DFT results

gallium nitride (space group P63mc, #186), decohesion at a (10-10) layer of indium atoms substituting for gallium, wurtzite structure, 1.51 In per nm² or 1 per 4 primitive cells of the plane, neutral cell, cut between atomic planes 1.84 Å apart, with Ga and N outermost on both sides | r2SCAN (remark: not checked against measurements) | relaxed ΔW_sep per In atom (bulk-to-surface E_seg, negative if embrittling): -0.23 eV | relative change in relaxed cleavage energy compared with the pristine crystal: -1.5 % | relaxed cleavage energy (sum over both faces): 3.66 J m⁻²